Relaxed structures from a DFT study of interstitial B at the coincidence interface of tetragonal WSi2(110) with N-terminated TiN(111)

They can include metastable forms and reference structures, such as a clean host or a free molecule. Learned potentials proposed many of the starting structures, and made any amorphous part.

A periodic cell (BN36Si52Ti27W26), relaxed in r2SCAN with the first 30 atoms held:
142
Lattice="9.0291 0 0 4.4596 7.8509 0 0.211 0.8546 23.8092" pbc="T T T"
Ti 1.488 0.871 19.346
Ti 7.527 0.857 19.289
Ti 6.018 3.502 19.304
Ti 9.008 3.496 19.255
Ti 4.458 6.132 19.273
Ti 7.488 6.1 19.286
Ti 10.525 6.139 19.298
Ti 4.536 0.872 19.383
Ti 3.003 3.52 19.427
N 1.38 2.684 20.333
N 7.472 7.735 20.333
N 4.603 2.68 20.39
N 3.004 5.223 20.354
N 8.992 5.24 20.44
N 4.514 7.879 20.362
N 10.48 7.886 20.368
N 7.53 2.649 20.507
N 6.009 5.255 20.503
W 7.517 4.397 21.996
Si 5.136 3.008 22.128
Si 9.947 2.996 22.067
Si 9.708 5.662 22.109
Si 7.502 7.181 22.072
Si 7.518 1.8 22.158
Si 5.261 5.669 22.156
W 2.986 4.462 22.406
W 5.163 8.274 22.364
W 9.798 8.267 22.392
Si 12.005 7.001 22.517
Si 2.984 1.752 22.559
Si 8.374 4.176 0.608
Si 6.168 0.279 0.75
W 8.411 1.581 0.731
Si 6.177 2.897 0.671
Si 10.653 2.905 0.745
W 6.136 5.491 0.734
Si 8.396 6.786 0.742
Si 1.64 0.258 0.817
W 3.922 1.584 0.804
Si 3.896 4.182 0.756
W 10.635 5.495 0.809
Si 3.882 6.818 0.79
Si 2.794 0.943 3.03
Si 7.304 0.946 2.994
Si 5.026 2.243 3.03
Si 9.521 2.241 3.003
W 2.757 3.543 3.03
W 7.271 3.549 3.007
Si 5.02 4.861 2.992
Si 9.518 4.855 3.018
Si 7.246 6.152 2.997
Si 11.746 6.153 3.022
W 4.985 7.473 3.032
W 9.5 7.479 3.03
Si 1.642 0.291 5.285
Si 6.154 0.286 5.281
W 3.898 1.605 5.299
W 8.406 1.601 5.279
Si 1.633 2.91 5.291
Si 6.154 2.913 5.28
Si 3.861 4.204 5.284
Si 8.378 4.204 5.296
W 6.124 5.521 5.27
W 10.637 5.514 5.294
Si 3.859 6.833 5.285
Si 8.387 6.838 5.267
Si 7.275 0.959 7.548
Si 4.995 4.87 7.508
Si 7.262 6.208 7.485
W 4.965 7.524 7.517
W 9.49 7.494 7.543
Si 2.767 0.958 7.577
Si 5.011 2.254 7.614
Si 9.523 2.265 7.569
W 2.74 3.556 7.593
W 7.275 3.563 7.557
Si 9.515 4.872 7.603
Si 11.745 6.177 7.572
W 6.076 5.596 9.591
W 8.395 1.568 9.786
Si 3.873 4.321 9.787
Si 3.881 6.874 9.797
Si 8.34 6.853 9.807
Si 6.071 8.101 9.844
Si 10.635 8.102 9.783
W 3.947 1.576 9.913
Si 1.65 2.803 9.923
Si 8.257 4.325 9.857
W 10.601 5.532 9.879
Si 6.173 2.885 9.967
B 4.922 2.827 11.688
Si 5.676 4.708 11.726
W 9.286 3.536 11.979
W 2.898 3.625 12.093
Si 4.308 0.692 12.25
Si 8.207 1.163 12.15
Si 10.449 6.085 12.257
N 10.257 7.736 12.977
N 4.546 2.359 13.087
N 7.658 2.52 13.201
N 9.123 5.245 13.195
N 11.886 5.373 13.198
N 1.567 2.582 13.283
N 5.998 5.181 13.326
N 4.386 7.945 13.289
N 7.552 7.865 13.303
Ti 7.568 4.298 14.264
Ti 6 7.029 14.252
Ti 4.449 4.377 14.425
Ti 12.058 6.938 14.433
Ti 2.976 1.72 14.475
Ti 6.083 1.758 14.499
Ti 9.156 1.789 14.521
Ti 10.559 4.326 14.524
Ti 8.947 6.911 14.512
N 1.557 0.837 15.643
N 4.548 0.869 15.625
N 7.549 0.865 15.628
N 6.02 3.48 15.577
N 4.484 6.116 15.575
N 7.474 6.083 15.588
N 3.044 3.488 15.671
N 9.003 3.514 15.658
N 10.517 6.12 15.669
Ti 7.518 2.624 16.84
Ti 6.023 5.227 16.771
Ti 8.997 5.224 16.828
Ti 4.468 7.869 16.841
Ti 1.548 2.617 16.866
Ti 4.51 2.61 16.861
Ti 2.98 5.242 16.868
Ti 7.497 7.867 16.851
Ti 10.501 7.856 16.87
N 5.988 6.966 18.036
N 3.029 1.749 18.106
N 6.03 1.76 18.069
N 9.035 1.752 18.057
N 4.512 4.364 18.061
N 7.491 4.372 18.056
N 10.522 4.368 18.069
N 8.993 6.972 18.062
N 12.01 6.987 18.095

A periodic cell (BN36Si52Ti27W26), relaxed in r2SCAN with the first 30 atoms held:
142
Lattice="9.0291 0 0 4.4596 7.8509 0 0.211 0.8546 23.8092" pbc="T T T"
Ti 1.488 0.871 19.346
Ti 7.527 0.857 19.289
Ti 6.018 3.502 19.304
Ti 9.008 3.496 19.255
Ti 4.458 6.132 19.273
Ti 7.488 6.1 19.286
Ti 10.525 6.139 19.298
Ti 4.536 0.872 19.383
Ti 3.003 3.52 19.427
N 1.38 2.684 20.333
N 7.472 7.735 20.333
N 4.603 2.68 20.39
N 3.004 5.223 20.354
N 8.992 5.24 20.44
N 4.514 7.879 20.362
N 10.48 7.886 20.368
N 7.53 2.649 20.507
N 6.009 5.255 20.503
W 7.517 4.397 21.996
Si 5.136 3.008 22.128
Si 9.947 2.996 22.067
Si 9.708 5.662 22.109
Si 7.502 7.181 22.072
Si 7.518 1.8 22.158
Si 5.261 5.669 22.156
W 2.986 4.462 22.406
W 5.163 8.274 22.364
W 9.798 8.267 22.392
Si 12.005 7.001 22.517
Si 2.984 1.752 22.559
Si 8.364 4.174 0.602
Si 6.157 0.277 0.749
W 8.4 1.58 0.729
Si 6.166 2.896 0.665
Si 10.643 2.903 0.74
W 6.125 5.489 0.732
Si 8.386 6.785 0.737
Si 1.63 0.257 0.814
W 3.912 1.582 0.805
Si 3.885 4.181 0.754
W 10.625 5.493 0.806
Si 3.872 6.818 0.787
Si 2.773 0.939 3.023
Si 7.285 0.944 2.988
Si 5.005 2.24 3.027
Si 9.501 2.236 2.997
W 2.737 3.539 3.026
W 7.251 3.546 3.002
Si 5.002 4.858 2.986
Si 9.498 4.853 3.009
Si 7.226 6.149 2.992
Si 11.726 6.15 3.016
W 4.966 7.469 3.031
W 9.48 7.476 3.028
Si 1.613 0.286 5.285
Si 6.123 0.28 5.271
W 3.866 1.602 5.295
W 8.377 1.599 5.276
Si 1.603 2.904 5.275
Si 6.127 2.909 5.272
Si 3.829 4.202 5.276
Si 8.349 4.201 5.271
W 6.097 5.516 5.271
W 10.606 5.508 5.288
Si 3.831 6.831 5.28
Si 8.355 6.835 5.268
Si 7.246 0.943 7.538
Si 4.949 4.868 7.487
Si 7.21 6.2 7.502
W 4.924 7.521 7.518
W 9.455 7.482 7.537
Si 2.735 0.957 7.596
Si 4.961 2.25 7.573
Si 9.493 2.261 7.563
W 7.231 3.547 7.555
W 2.697 3.566 7.587
Si 9.471 4.871 7.579
Si 11.7 6.185 7.562
W 6.016 5.593 9.597
Si 3.719 4.455 9.712
W 8.394 1.548 9.792
Si 6.213 2.702 9.762
Si 8.22 4.341 9.845
Si 3.857 6.896 9.826
Si 8.274 6.881 9.792
Si 6.059 8.088 9.843
Si 10.576 8.07 9.803
W 3.916 1.577 9.862
W 10.509 5.544 9.887
Si 1.625 2.806 9.958
B 4.999 3.675 10.949
Si 6.543 4.662 11.769
W 9.175 3.563 12.026
W 2.939 3.568 12.07
Si 8.207 1.131 12.166
Si 4.351 0.893 12.288
Si 10.472 6.117 12.278
N 10.302 7.793 12.985
N 7.648 2.453 13.241
N 2.893 5.35 13.168
N 4.457 2.433 13.274
N 1.562 2.596 13.294
N 6.093 5.221 13.337
N 9.187 5.302 13.261
N 4.423 7.935 13.296
N 7.6 7.917 13.301
Ti 6.048 7.037 14.227
Ti 4.503 4.337 14.306
Ti 7.624 4.301 14.303
Ti 12.098 6.934 14.445
Ti 2.974 1.762 14.5
Ti 6.05 1.784 14.46
Ti 9.158 1.785 14.535
Ti 10.57 4.334 14.508
Ti 8.969 6.947 14.507
N 7.544 0.864 15.625
N 6.041 3.485 15.578
N 4.515 6.11 15.561
N 7.506 6.1 15.6
N 1.555 0.83 15.659
N 4.556 0.871 15.658
N 3.069 3.511 15.66
N 9.027 3.516 15.671
N 10.547 6.127 15.67
Ti 7.54 2.614 16.845
Ti 6.028 5.236 16.761
Ti 9.024 5.232 16.834
Ti 1.544 2.622 16.881
Ti 4.524 2.611 16.873
Ti 3.006 5.243 16.866
Ti 4.485 7.863 16.859
Ti 7.504 7.872 16.869
Ti 10.527 7.856 16.881
N 5.997 6.963 18.039
N 3.034 1.754 18.114
N 6.038 1.762 18.072
N 9.041 1.753 18.065
N 4.525 4.369 18.059
N 7.499 4.372 18.051
N 10.536 4.372 18.072
N 9 6.977 18.064
N 12.016 6.983 18.096

A periodic cell (BN36Si52Ti27W26), relaxed in r2SCAN with the first 30 atoms held:
142
Lattice="9.0291 0 0 4.4596 7.8509 0 0.211 0.8546 23.8092" pbc="T T T"
Ti 1.488 0.871 19.346
Ti 7.527 0.857 19.289
Ti 6.018 3.502 19.304
Ti 9.008 3.496 19.255
Ti 4.458 6.132 19.273
Ti 7.488 6.1 19.286
Ti 10.525 6.139 19.298
Ti 4.536 0.872 19.383
Ti 3.003 3.52 19.427
N 1.38 2.684 20.333
N 7.472 7.735 20.333
N 4.603 2.68 20.39
N 3.004 5.223 20.354
N 8.992 5.24 20.44
N 4.514 7.879 20.362
N 10.48 7.886 20.368
N 7.53 2.649 20.507
N 6.009 5.255 20.503
W 7.517 4.397 21.996
Si 5.136 3.008 22.128
Si 9.947 2.996 22.067
Si 9.708 5.662 22.109
Si 7.502 7.181 22.072
Si 7.518 1.8 22.158
Si 5.261 5.669 22.156
W 2.986 4.462 22.406
W 5.163 8.274 22.364
W 9.798 8.267 22.392
Si 12.005 7.001 22.517
Si 2.984 1.752 22.559
Si 8.399 4.145 0.605
Si 6.192 0.249 0.746
W 8.438 1.549 0.727
Si 1.649 2.874 0.744
Si 6.203 2.865 0.665
W 6.162 5.458 0.725
Si 8.42 6.754 0.737
Si 1.667 0.224 0.815
W 3.947 1.553 0.8
Si 3.922 4.152 0.75
W 10.661 5.463 0.807
Si 3.908 6.785 0.787
Si 2.837 0.883 3.023
Si 7.351 0.888 2.989
Si 5.072 2.185 3.022
Si 9.569 2.182 2.999
W 2.804 3.486 3.023
W 7.319 3.493 2.996
Si 5.067 4.804 2.985
Si 9.567 4.799 3.014
Si 7.292 6.095 2.99
Si 11.795 6.096 3.017
W 5.031 7.415 3.026
W 9.546 7.423 3.022
Si 1.702 0.202 5.291
Si 6.224 0.2 5.274
W 3.961 1.521 5.284
W 8.472 1.517 5.267
Si 1.701 2.826 5.281
Si 6.22 2.829 5.261
Si 3.928 4.124 5.277
Si 8.453 4.124 5.272
W 6.194 5.434 5.259
W 10.71 5.435 5.284
Si 3.926 6.748 5.288
Si 8.454 6.756 5.257
Si 7.372 0.835 7.548
Si 9.614 2.15 7.548
W 7.372 3.444 7.524
Si 5.07 4.78 7.501
Si 7.353 6.1 7.472
W 5.058 7.407 7.516
W 9.584 7.378 7.525
Si 2.853 0.846 7.569
Si 5.102 2.143 7.557
W 2.819 3.46 7.572
Si 9.612 4.77 7.582
Si 11.837 6.07 7.619
W 6.208 5.421 9.58
W 4 1.454 9.805
W 8.493 1.452 9.788
Si 6.264 2.796 9.797
Si 4.065 4.036 9.77
Si 8.368 4.193 9.791
Si 8.432 6.743 9.809
Si 6.185 7.969 9.82
Si 10.699 8.036 9.778
Si 1.736 2.68 9.9
W 10.707 5.462 9.944
Si 3.977 6.76 10.015
Si 5.277 5.343 11.729
B 3.28 5.628 11.734
W 2.956 3.511 11.971
W 9.35 3.478 11.963
Si 8.223 1.177 12.159
Si 10.221 6.197 12.244
Si 4.279 0.942 12.26
N 10.169 7.831 12.973
N 11.747 5.518 13.14
N 4.448 2.507 13.243
N 7.632 2.542 13.189
N 9.031 5.254 13.158
N 5.91 5.279 13.312
N 7.52 7.972 13.3
N 13.388 7.971 13.335
N 1.518 2.619 13.355
Ti 7.489 4.337 14.216
Ti 6.009 7.104 14.271
Ti 5.991 1.821 14.405
Ti 2.91 1.824 14.472
Ti 4.489 4.318 14.457
Ti 10.508 4.386 14.477
Ti 8.899 7.01 14.521
Ti 12.048 7.03 14.541
Ti 9.087 1.792 14.575
N 7.489 0.918 15.638
N 6.005 3.512 15.575
N 8.99 3.565 15.626
N 4.459 6.138 15.597
N 7.444 6.121 15.578
N 10.489 6.154 15.649
N 1.52 0.864 15.675
N 4.514 0.899 15.652
N 2.998 3.532 15.677
Ti 7.472 2.653 16.815
Ti 5.992 5.27 16.771
Ti 8.967 5.263 16.82
Ti 1.528 2.646 16.885
Ti 4.498 2.63 16.862
Ti 2.939 5.255 16.867
Ti 4.455 7.868 16.869
Ti 7.458 7.89 16.865
Ti 10.506 7.873 16.889
N 5.985 6.981 18.049
N 3.013 1.768 18.112
N 6.016 1.776 18.076
N 9.01 1.773 18.058
N 4.498 4.378 18.059
N 7.478 4.382 18.055
N 10.499 4.387 18.071
N 8.979 6.993 18.061
N 11.997 6.993 18.105

A periodic cell (BN36Si52Ti27W26), relaxed in r2SCAN with the first 30 atoms held:
142
Lattice="9.0291 0 0 4.4596 7.8509 0 0.211 0.8546 23.8092" pbc="T T T"
Ti 1.488 0.871 19.346
Ti 7.527 0.857 19.289
Ti 6.018 3.502 19.304
Ti 9.008 3.496 19.255
Ti 4.458 6.132 19.273
Ti 7.488 6.1 19.286
Ti 10.525 6.139 19.298
Ti 4.536 0.872 19.383
Ti 3.003 3.52 19.427
N 1.38 2.684 20.333
N 7.472 7.735 20.333
N 4.603 2.68 20.39
N 3.004 5.223 20.354
N 8.992 5.24 20.44
N 4.514 7.879 20.362
N 10.48 7.886 20.368
N 7.53 2.649 20.507
N 6.009 5.255 20.503
W 7.517 4.397 21.996
Si 5.136 3.008 22.128
Si 9.947 2.996 22.067
Si 9.708 5.662 22.109
Si 7.502 7.181 22.072
Si 7.518 1.8 22.158
Si 5.261 5.669 22.156
W 2.986 4.462 22.406
W 5.163 8.274 22.364
W 9.798 8.267 22.392
Si 12.005 7.001 22.517
Si 2.984 1.752 22.559
Si 8.382 4.168 0.603
Si 6.177 0.272 0.745
W 8.42 1.574 0.726
Si 6.186 2.89 0.661
Si 10.662 2.898 0.741
W 6.145 5.483 0.726
Si 8.405 6.778 0.737
Si 1.649 0.25 0.812
W 3.931 1.577 0.8
Si 3.905 4.175 0.751
W 10.644 5.487 0.806
Si 3.892 6.811 0.784
Si 2.807 0.93 3.017
Si 7.322 0.935 2.986
Si 5.041 2.23 3.02
Si 9.537 2.227 2.997
W 2.774 3.531 3.025
W 7.288 3.538 2.996
Si 5.038 4.849 2.984
Si 9.536 4.844 3.008
Si 7.26 6.139 2.988
Si 11.764 6.141 3.009
W 5.002 7.459 3.024
W 9.516 7.467 3.023
Si 1.662 0.273 5.275
Si 6.178 0.268 5.266
W 3.915 1.587 5.284
W 8.431 1.584 5.272
Si 1.658 2.891 5.287
Si 6.176 2.895 5.258
Si 3.883 4.189 5.278
Si 8.404 4.188 5.26
W 6.147 5.504 5.27
W 10.664 5.5 5.278
Si 3.882 6.818 5.277
Si 8.408 6.824 5.259
Si 7.302 0.932 7.54
Si 5.019 2.226 7.535
W 7.3 3.532 7.529
Si 5.014 4.862 7.516
Si 9.568 4.865 7.53
Si 7.285 6.19 7.483
W 4.987 7.503 7.515
W 9.523 7.469 7.529
Si 2.789 0.932 7.584
Si 9.551 2.242 7.568
W 2.765 3.545 7.594
Si 11.779 6.161 7.574
W 6.143 5.533 9.611
Si 6.104 2.834 9.741
Si 8.41 4.359 9.69
W 3.928 1.536 9.823
W 8.397 1.578 9.819
Si 3.928 6.846 9.791
Si 8.371 6.853 9.807
Si 6.096 8.071 9.843
Si 10.639 8.093 9.809
Si 3.939 4.231 9.853
W 10.636 5.526 9.872
Si 1.687 2.793 9.966
B 7.162 3.856 11.127
Si 5.501 4.673 11.825
W 9.262 3.542 11.996
W 3.026 3.592 12.118
Si 8.207 1.117 12.191
Si 4.336 0.88 12.262
Si 10.456 6.114 12.259
N 10.27 7.784 12.97
N 9.135 5.274 13.198
N 11.862 5.375 13.214
N 4.476 2.421 13.253
N 7.687 2.431 13.279
N 1.536 2.595 13.305
N 4.404 7.921 13.319
N 7.573 7.925 13.296
N 5.941 5.273 13.379
Ti 7.537 4.305 14.177
Ti 6.034 7.056 14.239
Ti 4.436 4.332 14.391
Ti 2.937 1.782 14.472
Ti 6.021 1.781 14.454
Ti 10.543 4.335 14.511
Ti 8.942 6.944 14.493
Ti 12.068 6.935 14.467
Ti 9.108 1.751 14.603
N 7.516 0.861 15.64
N 6.021 3.485 15.572
N 8.981 3.533 15.639
N 4.469 6.119 15.604
N 7.473 6.095 15.575
N 1.547 0.832 15.669
N 4.537 0.864 15.653
N 3.027 3.502 15.686
N 10.509 6.125 15.669
Ti 7.516 2.623 16.843
Ti 6.015 5.235 16.768
Ti 8.979 5.232 16.817
Ti 1.54 2.62 16.89
Ti 4.501 2.607 16.87
Ti 2.958 5.239 16.879
Ti 4.464 7.864 16.878
Ti 7.481 7.875 16.862
Ti 10.521 7.857 16.878
N 5.992 6.961 18.042
N 3.024 1.753 18.116
N 6.024 1.763 18.072
N 9.026 1.757 18.069
N 4.509 4.367 18.06
N 7.482 4.376 18.052
N 10.512 4.373 18.073
N 8.988 6.976 18.058
N 12.003 6.982 18.103

A periodic cell (BN36Si52Ti27W26), relaxed in r2SCAN with the first 30 atoms held:
142
Lattice="9.0291 0 0 4.4596 7.8509 0 0.211 0.8546 23.8092" pbc="T T T"
Ti 1.488 0.871 19.346
Ti 7.527 0.857 19.289
Ti 6.018 3.502 19.304
Ti 9.008 3.496 19.255
Ti 4.458 6.132 19.273
Ti 7.488 6.1 19.286
Ti 10.525 6.139 19.298
Ti 4.536 0.872 19.383
Ti 3.003 3.52 19.427
N 1.38 2.684 20.333
N 7.472 7.735 20.333
N 4.603 2.68 20.39
N 3.004 5.223 20.354
N 8.992 5.24 20.44
N 4.514 7.879 20.362
N 10.48 7.886 20.368
N 7.53 2.649 20.507
N 6.009 5.255 20.503
W 7.517 4.397 21.996
Si 5.136 3.008 22.128
Si 9.947 2.996 22.067
Si 9.708 5.662 22.109
Si 7.502 7.181 22.072
Si 7.518 1.8 22.158
Si 5.261 5.669 22.156
W 2.986 4.462 22.406
W 5.163 8.274 22.364
W 9.798 8.267 22.392
Si 12.005 7.001 22.517
Si 2.984 1.752 22.559
Si 8.374 4.181 0.615
W 8.41 1.588 0.746
Si 6.178 2.904 0.682
W 6.136 5.497 0.749
Si 1.639 0.264 0.825
Si 6.167 0.284 0.757
W 3.921 1.589 0.815
Si 10.655 2.911 0.754
Si 3.895 4.188 0.764
W 10.638 5.501 0.822
Si 3.883 6.825 0.797
Si 8.398 6.792 0.752
Si 2.794 0.954 3.044
Si 7.307 0.959 3.011
Si 5.027 2.254 3.045
Si 9.522 2.252 3.021
W 7.273 3.562 3.032
Si 5.023 4.873 3.01
Si 9.52 4.867 3.032
Si 7.246 6.162 3.016
Si 11.749 6.165 3.036
W 2.759 3.554 3.051
W 4.987 7.484 3.054
W 9.501 7.491 3.051
Si 1.638 0.305 5.313
Si 6.157 0.306 5.302
W 3.9 1.623 5.323
W 8.41 1.617 5.319
Si 1.634 2.927 5.314
Si 6.159 2.933 5.299
Si 3.867 4.224 5.312
Si 8.379 4.221 5.318
W 6.125 5.541 5.315
W 10.639 5.534 5.311
Si 3.867 6.855 5.316
Si 8.386 6.854 5.293
Si 7.254 6.231 7.541
Si 2.785 0.992 7.585
Si 7.28 0.985 7.593
Si 5.021 2.286 7.608
Si 9.526 2.288 7.616
W 2.739 3.592 7.603
W 7.27 3.587 7.619
Si 5.003 4.901 7.585
Si 9.509 4.894 7.61
Si 11.732 6.189 7.561
W 4.963 7.548 7.613
W 9.498 7.511 7.563
W 6.073 5.643 9.708
W 3.934 1.607 9.836
Si 3.882 4.268 9.84
Si 8.283 4.415 9.848
Si 12.752 6.818 9.786
Si 8.373 6.89 9.847
Si 10.597 8.153 9.811
Si 1.754 0.364 9.851
W 8.397 1.635 9.876
Si 1.683 2.883 9.942
W 10.585 5.556 9.883
Si 6.131 2.93 10.062
Si 4.779 7.746 11.578
B 7.483 2.31 11.721
Si 5.457 4.602 11.787
W 9.346 3.587 11.99
W 3.039 3.608 12.128
Si 4.339 0.874 12.275
Si 10.47 6.152 12.263
N 10.256 7.789 12.999
N 7.573 2.641 13.087
N 1.537 2.563 13.242
N 9.154 5.27 13.19
N 11.883 5.381 13.199
N 4.465 2.415 13.255
N 6.017 5.158 13.313
N 4.533 7.808 13.257
N 7.579 7.905 13.297
Ti 7.556 4.365 14.313
Ti 6.092 6.971 14.32
Ti 9.101 1.729 14.378
Ti 6.025 1.762 14.442
Ti 4.448 4.32 14.364
Ti 12.088 6.943 14.426
Ti 2.939 1.754 14.466
Ti 10.56 4.326 14.511
Ti 8.955 6.926 14.472
N 1.515 0.839 15.629
N 4.534 0.861 15.643
N 7.541 0.865 15.563
N 6.017 3.471 15.585
N 9.008 3.476 15.615
N 4.489 6.098 15.584
N 7.491 6.08 15.6
N 3.037 3.485 15.671
N 10.525 6.118 15.657
Ti 7.537 2.586 16.808
Ti 6.021 5.217 16.779
Ti 8.984 5.234 16.812
Ti 7.498 7.835 16.848
Ti 4.461 7.877 16.83
Ti 1.521 2.611 16.858
Ti 4.502 2.609 16.87
Ti 2.974 5.219 16.863
Ti 10.529 7.853 16.853
N 7.493 4.363 18.046
N 5.987 6.963 18.033
N 3.02 1.746 18.099
N 9.028 1.747 18.054
N 6.031 1.754 18.06
N 4.509 4.361 18.063
N 10.522 4.361 18.063
N 8.995 6.972 18.054
N 12.01 6.981 18.089

A periodic cell (BN36Si52Ti27W26), relaxed in r2SCAN with the first 30 atoms held:
142
Lattice="9.0291 0 0 4.4596 7.8509 0 0.211 0.8546 23.8092" pbc="T T T"
Ti 1.488 0.871 19.346
Ti 7.527 0.857 19.289
Ti 6.018 3.502 19.304
Ti 9.008 3.496 19.255
Ti 4.458 6.132 19.273
Ti 7.488 6.1 19.286
Ti 10.525 6.139 19.298
Ti 4.536 0.872 19.383
Ti 3.003 3.52 19.427
N 1.38 2.684 20.333
N 7.472 7.735 20.333
N 4.603 2.68 20.39
N 3.004 5.223 20.354
N 8.992 5.24 20.44
N 4.514 7.879 20.362
N 10.48 7.886 20.368
N 7.53 2.649 20.507
N 6.009 5.255 20.503
W 7.517 4.397 21.996
Si 5.136 3.008 22.128
Si 9.947 2.996 22.067
Si 9.708 5.662 22.109
Si 7.502 7.181 22.072
Si 7.518 1.8 22.158
Si 5.261 5.669 22.156
W 2.986 4.462 22.406
W 5.163 8.274 22.364
W 9.798 8.267 22.392
Si 12.005 7.001 22.517
Si 2.984 1.752 22.559
Si 8.374 4.175 0.608
Si 6.168 0.278 0.75
W 8.411 1.58 0.732
Si 6.177 2.897 0.67
Si 10.653 2.904 0.745
W 6.135 5.49 0.733
Si 8.396 6.785 0.741
Si 1.64 0.257 0.817
W 3.922 1.583 0.804
Si 3.895 4.181 0.757
W 10.635 5.493 0.809
Si 3.881 6.817 0.79
Si 2.792 0.941 3.027
Si 7.305 0.946 2.995
Si 5.026 2.241 3.031
Si 9.521 2.239 3.006
W 2.756 3.54 3.031
W 7.271 3.549 3.006
Si 5.02 4.859 2.993
Si 9.518 4.853 3.019
Si 7.245 6.15 2.997
Si 11.746 6.151 3.022
W 4.986 7.47 3.033
W 9.5 7.478 3.029
Si 1.639 0.289 5.286
Si 6.154 0.282 5.278
W 3.895 1.604 5.293
W 8.405 1.602 5.278
Si 1.633 2.909 5.304
Si 6.157 2.914 5.282
Si 3.859 4.204 5.284
Si 8.379 4.202 5.291
W 6.124 5.517 5.275
W 10.635 5.51 5.292
Si 3.856 6.831 5.29
Si 8.385 6.836 5.267
Si 7.274 0.954 7.549
Si 4.981 4.874 7.516
Si 7.263 6.205 7.489
W 4.951 7.529 7.515
W 9.496 7.486 7.532
Si 2.765 0.951 7.584
Si 5 2.246 7.566
Si 9.517 2.265 7.585
W 2.734 3.56 7.602
W 7.272 3.551 7.572
Si 9.516 4.872 7.608
Si 11.742 6.169 7.584
W 6.067 5.623 9.575
W 3.921 1.552 9.828
W 8.384 1.594 9.844
Si 6.094 2.881 9.832
Si 3.871 6.859 9.79
Si 8.325 6.87 9.812
Si 6.076 8.108 9.836
Si 10.607 8.095 9.789
Si 1.691 2.809 9.928
Si 3.94 4.267 9.88
Si 8.242 4.417 9.899
W 10.596 5.532 9.891
B 7.194 3.035 11.635
Si 5.754 4.593 11.733
W 9.376 3.529 11.977
Si 8.353 1.009 12.123
W 3.045 3.584 12.112
Si 4.346 0.877 12.259
Si 10.473 6.112 12.267
N 7.575 2.42 13
N 10.285 7.778 12.98
N 9.164 5.248 13.202
N 11.908 5.366 13.195
N 4.483 2.421 13.251
N 1.573 2.571 13.299
N 6.035 5.205 13.326
N 4.457 7.89 13.325
N 7.592 7.911 13.293
Ti 6.072 7.007 14.233
Ti 4.467 4.332 14.324
Ti 7.575 4.387 14.354
Ti 2.968 1.764 14.494
Ti 6.005 1.76 14.476
Ti 9.135 1.758 14.541
Ti 10.568 4.322 14.509
Ti 8.962 6.918 14.467
Ti 12.077 6.924 14.463
N 7.529 0.87 15.6
N 6.024 3.476 15.582
N 4.495 6.106 15.581
N 7.482 6.093 15.583
N 1.53 0.846 15.65
N 4.541 0.859 15.652
N 3.055 3.5 15.673
N 9.015 3.506 15.652
N 10.528 6.118 15.666
Ti 7.535 2.603 16.836
Ti 6.016 5.225 16.765
Ti 8.997 5.234 16.817
Ti 7.494 7.841 16.842
Ti 1.528 2.629 16.881
Ti 4.514 2.619 16.876
Ti 2.981 5.225 16.87
Ti 4.469 7.877 16.852
Ti 10.528 7.865 16.866
N 7.49 4.372 18.049
N 5.99 6.962 18.038
N 3.027 1.749 18.102
N 6.031 1.76 18.069
N 9.033 1.752 18.066
N 4.513 4.367 18.064
N 10.525 4.369 18.074
N 8.994 6.977 18.058
N 12.009 6.981 18.096
